amorphous SiO2 with a methylated surface, used as a model of SiOCH, having 2.8 Si-CH3 and 1.4 OH per square nanometer, tetrakis(dimethylamido)zirconium adsorbed, 1.45 nm² supercell; rev-vdW-DF2//r2SCAN+rVV10 (remark: not checked against measurements; one patch of a glass that a learned potential made; the slab may have a lower form); E_ads of the molecule (negative = bound): -1.06 eV